DFT results

Compound & Method & Remark & Result \\
\hline
chemisorbed O on 1 ML Pd/Au(111) after dosing 100 L of O$_{2}$ at 300 K & kinetic Monte Carlo on the mean of r2SCAN and BEEF-vdW & - & oxygen coverage 0.23 ML \\
H$_{3}$Si–SiH$_{3}$ bond insertion by Si(OH)$_{2}$ & ωB97M-V (Psi4, basis: jun-cc-pV(Q+d)Z) & - & reaction energy -90.26 kJ/mol \\
H diffusion hop along the P_O–Si⁴⁺–O path in a-SiO$_{2}$ (model E, around site 31, ∠Si–O–Si = 120° and 120°) & HSE06 (VASP, on a learned potential's structure, fock grid: Normal) & - & migration barrier 2.55 eV \\
amorphous Ti$_{0.50}$(Si,Ge)0.50 contact on Si$_{0.5}$Ge$_{0.5}$ (sample 3) with As in place of the plane-1 Si atom at site 1 (adjacent to 1 Ti, 1 Ge and 2 Si) & HSE06 + SOC & - & segregation energy from the bulk -1.40 eV; shift of the electron barrier -0.063 eV \\
a Σ11(113) grain boundary in Cu with O in hole 1, in a 2-fold cell & r2SCAN & - & excess volume 0.426 Å; specific resistance 0.693 fΩ m² \\
O on Ti(0001) exposed to 300 L O$_{2}$ at 600 K & the mean of r2SCAN and BEEF-vdW & a bulk oxide is more stable & adsorption energy of the last O atoms -4.48 eV; mean O adsorption energy -5.47 eV \\
substitutional As on Si site 11 (6 Ti and 2 Si neighbors) in the film of the amorphous Ti$_{0.62}$Si$_{0.38}$/Si contact (sample 2) & HSE06 + SOC & - & segregation energy from the bulk -0.77 eV; shift of the electron barrier -0.05 eV \\
Cu Σ5(310) grain boundary co-doped with one S atom in void 1 and one O atom in place of Cu at the roomy site & r2SCAN & - & segregation energy per defect -1.00 eV; boundary energy -0.62 J/m²; excess volume 1.50 Å; specific resistance 1.723 fΩ m² \\
O on Ru–Rh–Ru(0001) under +1% strain & r2SCAN (our DFT code, free layers: 2, k points: 12, layers: 4) & - & O adsorption energy from 1/2 to 1 ML -1.99 eV \\
Ru (11$\bar{2}$2) GB with V_Ru (loose site) & LDA (CP2K, on a learned potential's structure) & - & specific resistance 0.648 fΩ m² \\
B for Si in plane 3 (site 1, with 4 Si as neighbours) at a contact of amorphous Ti0.50Si0.50 on Si, wide sample 1 & a tunnelling model on HSE06 + SOC & - & log10 of the contact resistivity in Ω cm² -8.39 \\
Sb substituting for Si in atomic layer 1 of the interface between amorphous Ni$_{0.50}$Si$_{0.50}$ and Si (site 1, coordinated by 1 Ni and 3 Si, sample 4) & HSE06 + SOC & - & segregation energy from the bulk -1.16 eV; shift of the electron barrier -0.303 eV \\
Σ11(113) rhodium grain boundary containing an interstitial oxygen impurity at site 1 & r2SCAN (VASP, on a learned potential's structure, cutoff ev: 450, mesh ang: 32, semicore: True) & - & segregation energy per defect -1.10 eV; boundary energy -0.99 J/m² \\
Σ5(310) grain boundary in copper with carbon segregated to interstitial site 3 & r2SCAN (CP2K, on a learned potential's structure, mesh ang: 28, transmission mesh ang: 130) & - & specific resistance 0.627 fΩ m² \\
Ga jump along Si(0)-Si(2+)-O in model A of the SiO$_{2}$/Si(001) interface (entry 32, with Si-Si bond length 2.36 Å and Si-O-Si bond angle 142°) & HSE06 (VASP, on relaxed structures, arrangements: 3) & - & energy change in the hop -1.79 eV \\
Si migration along the Si⁰–Si²⁺–O path at the Si(001)/SiO$_{2}$ interface (model A, entry 35, Si–Si = 2.37 Å, ∠Si–O–Si = 142°) & HSE06 & - & formation energy relative to the atom in crystalline Si 4.21 eV \\